crystal  symmetry  case  theory  result  experimental value
Al2Ru  I4/mmm  -  r2SCAN  density 6.26 g/cm³; energy above competing phases 20 meV/atom; cohesive energy 5.24 eV/atom; states at Fermi level 0.04 per eV per atom  Al2Ru (Fddd): density = 6.206 g/cm³ (X-ray)
Al3HN6Ti9  P-31m  spin polarisation off  r2SCAN  density 4.62 g/cm³; cohesive energy 5.85 eV/atom; states at Fermi level 0.395 per eV per atom  -
HfLa3O  Pm-3m  -  r2SCAN+rVV10  density 7.87 g/cm³; energy above competing phases 129 meV/atom; cohesive energy 5.57 eV/atom; states at Fermi level 0.86 per eV per atom  -
N5Pr4U  I4/m  -  r2SCAN+rVV10  density 8.67 g/cm³; energy above competing phases 11 meV/atom; states at Fermi level 0.33 per eV per atom  -
Na6Sr18InRu5O36  P-3  -  r2SCAN  density 5.17 g/cm³; energy above competing phases 18 meV/atom; cohesive energy 5.04 eV/atom; states at Fermi level 0.41 per eV per atom  -
Hf3N2  P63mc  -  r2SCAN  density 13.50 g/cm³; energy above competing phases 45 meV/atom; cohesive energy 7.30 eV/atom; states at Fermi level 0.33 per eV per atom  -
Pt7Rh16Y  Cm  -  r2SCAN  density 14.72 g/cm³; energy above competing phases 105 meV/atom; cohesive energy 5.54 eV/atom; states at Fermi level 1.41 per eV per atom  -
FeO4V  Cc  -  r2SCAN  density 4.58 g/cm³; energy above competing phases 54 meV/atom; cohesive energy 5.56 eV/atom  FeO4V (P-1): density = 3650 kg/m³, or 3.65 g/cm³
CuPt3Sr4  Pmm2  -  r2SCAN+rVV10  density 7.91 g/cm³; energy above competing phases 23 meV/atom; cohesive energy 4.46 eV/atom; states at Fermi level 0.28 per eV per atom  -
Cl2F2K2Zn  I4/mmm  -  r2SCAN+rVV10  density 3.14 g/cm³; energy above competing phases 6 meV/atom; cohesive energy 3.59 eV/atom  -
Co2Se3Sn3  R-3  -  r2SCAN  density 7.11 g/cm³; energy above competing phases -4 meV/atom; cohesive energy 3.70 eV/atom  -
GeS6Si2  C2/c  -  r2SCAN+rVV10  density 2.67 g/cm³; energy above competing phases 52 meV/atom; cohesive energy 4.16 eV/atom  -
Nb2Ni21B6  Fm-3m  no spin  r2SCAN  density 8.68 g/cm³; cohesive energy 5.40 eV/atom; states at Fermi level 0.635 per eV per atom  -
Bi4S9Sb2  C2/c  -  r2SCAN+rVV10  density 5.46 g/cm³; energy above competing phases 75 meV/atom; cohesive energy 3.23 eV/atom  -
Y4TiN5  Immm  -  r2SCAN  density 5.82 g/cm³; energy above competing phases 113 meV/atom; cohesive energy 6.35 eV/atom; states at Fermi level 0.21 per eV per atom  -
Li7Ba2  C2/m  no spin  r2SCAN+rVV10  density 1.91 g/cm³; cohesive energy 1.73 eV/atom; states at Fermi level 0.659 per eV per atom  -
Ag2MgSiTe4  I-4  -  r2SCAN  density 5.17 g/cm³; energy above competing phases 6 meV/atom; cohesive energy 2.99 eV/atom  -
Al3Fe4Si  C2/m  -  r2SCAN  density 5.92 g/cm³; energy above competing phases 53 meV/atom; cohesive energy 4.47 eV/atom; states at Fermi level 0.29 per eV per atom  -
AlCNSi  Pmc21  -  r2SCAN+rVV10  density 3.24 g/cm³; energy above competing phases 200 meV/atom; cohesive energy 6.07 eV/atom  -
Ga2P4SnZn  I-42m  -  r2SCAN  density 4.34 g/cm³; energy above competing phases 6 meV/atom; cohesive energy 3.38 eV/atom  -
Ga2Ni3Zr  P63/mmc  -  r2SCAN  density 8.30 g/cm³; energy above competing phases 3 meV/atom; cohesive energy 4.74 eV/atom; states at Fermi level 0.51 per eV per atom  -
CdMgSe2  P-4m2  -  r2SCAN+rVV10  density 4.51 g/cm³; energy above competing phases 12 meV/atom; cohesive energy 3.22 eV/atom  -
AcBa2Pt  Pnma  -  r2SCAN  density 6.90 g/cm³; cohesive energy 3.86 eV/atom  -
As2Ho2Ni  P63/mmc  -  r2SCAN  density 8.86 g/cm³; energy above competing phases 31 meV/atom; states at Fermi level 0.22 per eV per atom  -